{"compound": "TiBi2(001)", "space_group": "Fddd", "system": "slab: large", "method": "r2SCAN", "r²SCAN ΔE_ads(H) [eV]": -0.43, "r²SCAN ΔE_ads(N) [eV]": -1.38, "r2SCAN-calculated ΔΔE_ads(H − N) [eV]": 0.96}
{"compound": "LiBe2BO4", "space_group": "Pc", "method": "r2SCAN", "bulk modulus B0 [GPa]": 198}
{"compound": "Zr7Pb3C4H4", "space_group": "P-3m1", "method": "PBEsol", "total magnetic moment per atom [Bohr magnetons per atom]": 0.0}
{"compound": "Sc3WRu4(02-21)", "space_group": "R-3m", "method": "r2SCAN", "surface formation energy [J/m²]": 2.6}
{"compound": "Th6RuSb2", "space_group": "P-62m", "system": "neutral Sb vacancy", "method": "r2SCAN", "total magnetic moment difference (cell with one vacancy minus perfect cell) [μ_B]": 0.00}
{"compound": "RbKNaTlF6", "space_group": "P21", "method": "HSEsol", "calculated band-gap energy [eV]": 5.7}
{"compound": "Tm2TeO6", "space_group": "P321", "method": "r2SCAN", "heat of formation [eV atom⁻¹]": -2.8}
{"compound": "ordered Mg0.2Zn0.8Te", "space_group": "P3m1", "method": "HSE06", "calculated band-gap energy [eV]": 2.3}
{"compound": "Ag32Cu15Ge2O4(PO4)15", "space_group": "P1", "method": "r2SCAN", "remark": "or more", "effective electron mass mn* in the direction of largest mass [mₑ]": 50, "mh* along the heaviest direction [mₑ]": 50}
{"compound": "Ni2TiAl", "space_group": "Fm-3m", "method": "r2SCAN", "crystal density [g/cm^3]": 6.39, "energy above the lowest-energy combination of other phases [meV atom⁻¹]": -53, "cohesive energy Ec [eV atom⁻¹]": 5.03, "total DOS at the Fermi energy [per eV per atom]": 0.83, "experiment": "density 6.38 g/cm³ (DO3)"}
{"compound": "ordered In1.5Al0.5Se0.5S2.5", "space_group": "P31", "method": "HSE06", "calculated Eg (direct) [eV]": 2.85, "calculated band gap with SOC [eV]": 2.78, "crystal density [g/cm^3]": 3.90, "energy above the lowest-energy combination of other phases [meV atom⁻¹]": 19}
{"compound": "NiCuIn3(01-12)", "space_group": "P3m1", "system": "NM calculation", "method": "r²SCAN+rVV10", "surface formation energy [J/m²]": 1.1}